Computed values

bare Cu(111) versus α-cristobalite SiO2(101) with 4.9 Si-H per nm², initial uptake of methoxo(methyl)bis(methylcyclopentadienyl)hafnium with no inhibitor, precursor pressure of 10 Pa
functional: transition-state theory on optB88-vdW//r2SCAN+rVV10 (no better than guessing on published processes)
remark: r2SCAN+rVV10 missed its lab check on sticking probabilities; first steps on ideal surfaces, not a film's selectivity; the limits are for a further step that takes 1 s or no time; this approach missed its lab check on selectivity; uptake on Cu(111) may be too high
lower limit of log10 of the uptake rate on Cu(111) over that on H-terminated cristobalite (150 °C): 3.8
lower limit of log10 of the uptake rate on Cu(111) over that on H-terminated cristobalite (250 °C): 3.2
lower limit of log10 of the uptake rate on Cu(111) over that on H-terminated cristobalite (350 °C): 2.9
upper limit of log10 of the uptake rate on Cu(111) over that on H-terminated cristobalite (150 °C): 18.6
upper limit of log10 of the uptake rate on Cu(111) over that on H-terminated cristobalite (250 °C): 15.2
upper limit of log10 of the uptake rate on Cu(111) over that on H-terminated cristobalite (350 °C): 12.9